Simulation summary

[r2SCAN+rVV10] Cr5CsTe8 [C2/m]: states at the Fermi level per eV per atom of its element (Cr 3d) = 0.21, states at the Fermi level per eV per atom of its element (Te 5s) = 0.011, states at the Fermi level per eV per atom of its element (Te 5p) = 0.21
[r2SCAN] RuNi8S8 [Fm-3m]: states at the Fermi level per eV per atom of its element (Ni 3d) = 0.93, states at the Fermi level per eV per atom of its element (Ru 4d) = 0.44, states at the Fermi level per eV per atom of its element (S 3p) = 0.55
[r2SCAN] Co3ZrSc2 [P-3m1]: states at the Fermi level per eV per atom of its element (Sc 3d) = 0.25, states at the Fermi level per eV per atom of its element (Zr 4d) = 0.51, states at the Fermi level per eV per atom of its element (Co 3d) = 0.16
[r2SCAN] In5PdS8 [F-43m]: states at the Fermi level per eV per atom of its element (Pd 4d) = 2.15, states at the Fermi level per eV per atom of its element (In 5s) = 0.031, states at the Fermi level per eV per atom of its element (In 5p) = 0.024, states at the Fermi level per eV per atom of its element (S 3p) = 0.26
[r2SCAN] In3PtMg3 [P63/mmc]: states at the Fermi level per eV per atom of its element (Pt 5d) = 0.15, states at the Fermi level per eV per atom of its element (In 5s) = 0.094, states at the Fermi level per eV per atom of its element (In 5p) = 0.39
[r2SCAN] Ga2Au4MgLa [R-3m]: states at the Fermi level per eV per atom of its element (La 5d) = 0.69, states at the Fermi level per eV per atom of its element (La 4f) = 0.084, states at the Fermi level per eV per atom of its element (Au 5d) = 0.083, states at the Fermi level per eV per atom of its element (Ga 4s) = 0.074, states at the Fermi level per eV per atom of its element (Ga 4p) = 0.52
[r2SCAN+rVV10] La3P2 [R-3m]: states at the Fermi level per eV per atom of its element (La 5d) = 0.47, states at the Fermi level per eV per atom of its element (La 4f) = 0.052, states at the Fermi level per eV per atom of its element (P 3p) = 0.057
[r2SCAN] Sn3PtPd4Sr2 [P-4m2]: states at the Fermi level per eV per atom of its element (Sr 4d) = 0.40, states at the Fermi level per eV per atom of its element (Pd 4d) = 0.31, states at the Fermi level per eV per atom of its element (Pt 5d) = 0.52, states at the Fermi level per eV per atom of its element (Sn 5s) = 0.058, states at the Fermi level per eV per atom of its element (Sn 5p) = 0.63
[r2SCAN] AlAu3Sr2 [Fmmm]: states at the Fermi level per eV per atom of its element (Sr 4d) = 0.52, states at the Fermi level per eV per atom of its element (Au 5d) = 0.078, states at the Fermi level per eV per atom of its element (Al 3p) = 1.19
[r2SCAN] Al3Au4AgSr2 [P-4m2]: states at the Fermi level per eV per atom of its element (Sr 4d) = 0.47, states at the Fermi level per eV per atom of its element (Ag 4d) = 0.047, states at the Fermi level per eV per atom of its element (Au 5d) = 0.088, states at the Fermi level per eV per atom of its element (Al 3p) = 0.64
[r2SCAN] Ag6AlSn [P4/mmm]: states at the Fermi level per eV per atom of its element (Ag 4d) = 0.051, states at the Fermi level per eV per atom of its element (Al 3p) = 0.49, states at the Fermi level per eV per atom of its element (Sn 5s) = 0.075, states at the Fermi level per eV per atom of its element (Sn 5p) = 0.64
[r2SCAN] V2Ta4Ge3C3 [C2/c]: states at the Fermi level per eV per atom of its element (Ta 5d) = 0.38, states at the Fermi level per eV per atom of its element (V 3d) = 0.93, states at the Fermi level per eV per atom of its element (Ge 4s) = 0.027, states at the Fermi level per eV per atom of its element (Ge 4p) = 0.21, states at the Fermi level per eV per atom of its element (C 2p) = 0.074
[r2SCAN] ScAu4 [I4/m]: states at the Fermi level per eV per atom of its element (Sc 3d) = 0.62, states at the Fermi level per eV per atom of its element (Au 5d) = 0.048
[r2SCAN] RuSi [Pnma]: states at the Fermi level per eV per atom of its element (Ru 4d) = 1.02, states at the Fermi level per eV per atom of its element (Si 3p) = 0.19
[r2SCAN] Nb4CoSi [P4/mcc]: states at the Fermi level per eV per atom of its element (Nb 4d) = 0.95, states at the Fermi level per eV per atom of its element (Co 3d) = 0.69, states at the Fermi level per eV per atom of its element (Si 3p) = 0.13
[r2SCAN] ZnAu6Sr2Si [R-3m]: states at the Fermi level per eV per atom of its element (Sr 4d) = 0.45, states at the Fermi level per eV per atom of its element (Au 5d) = 0.067, states at the Fermi level per eV per atom of its element (Zn 3d) = 0.010, states at the Fermi level per eV per atom of its element (Si 3p) = 0.41
[r2SCAN] Co2La3Si4 [C2/m]: states at the Fermi level per eV per atom of its element (La 5d) = 0.53, states at the Fermi level per eV per atom of its element (La 4f) = 0.074, states at the Fermi level per eV per atom of its element (Co 3d) = 0.55, states at the Fermi level per eV per atom of its element (Si 3p) = 0.16
[r2SCAN] Al4La5 [C2/m]: states at the Fermi level per eV per atom of its element (La 5d) = 0.73, states at the Fermi level per eV per atom of its element (La 4f) = 0.093, states at the Fermi level per eV per atom of its element (Al 3p) = 0.31
[r2SCAN] Zn3PtCa4 [Pmm2]: states at the Fermi level per eV per atom of its element (Ca 3d) = 0.61, states at the Fermi level per eV per atom of its element (Pt 5d) = 0.14, states at the Fermi level per eV per atom of its element (Zn 3d) = 0.007
[r2SCAN] SnAu8Cu2 [C2/m]: states at the Fermi level per eV per atom of its element (Cu 3d) = 0.10, states at the Fermi level per eV per atom of its element (Au 5d) = 0.073, states at the Fermi level per eV per atom of its element (Sn 5s) = 0.099, states at the Fermi level per eV per atom of its element (Sn 5p) = 0.45
[r2SCAN+rVV10] Bi4GaSr4 [P42/nmc]: states at the Fermi level per eV per atom of its element (Sr 4d) = 0.17, states at the Fermi level per eV per atom of its element (Ga 4s) = 0.003, states at the Fermi level per eV per atom of its element (Ga 4p) = 0.016, states at the Fermi level per eV per atom of its element (Bi 6s) = 0.004, states at the Fermi level per eV per atom of its element (Bi 6p) = 0.79
[r2SCAN] PtRuMg4La2 [Amm2]: states at the Fermi level per eV per atom of its element (La 5d) = 1.01, states at the Fermi level per eV per atom of its element (La 4f) = 0.12, states at the Fermi level per eV per atom of its element (Ru 4d) = 0.64, states at the Fermi level per eV per atom of its element (Pt 5d) = 0.16
[r2SCAN] ZnNi8La3 [R3m]: states at the Fermi level per eV per atom of its element (La 5d) = 0.29, states at the Fermi level per eV per atom of its element (La 4f) = 0.041, states at the Fermi level per eV per atom of its element (Ni 3d) = 0.48, states at the Fermi level per eV per atom of its element (Zn 3d) = 0.003
[r2SCAN] ZnIr2MgSc4 [R-3m]: states at the Fermi level per eV per atom of its element (Sc 3d) = 0.66, states at the Fermi level per eV per atom of its element (Ir 5d) = 0.26, states at the Fermi level per eV per atom of its element (Zn 3d) = 0.020